DFT results

According to HSE06 hybrid DFT, interstitial Mn in diamond cubic Si (Fd-3m) (charge 0, spin 3/2, about C3v symmetry, nucleus: Si with 4 Si at 2.32 to 2.38 Å and 1 Mn at 2.48 Å, 2.48 Å from the atom with the most spin) (remark: the isotropic part lacks core polarization) has an isotropic ²⁹Si hyperfine coupling a of 4.89 MHz and an axial ²⁹Si hyperfine coupling b (A∥ = a + 2b) of 1.27 MHz.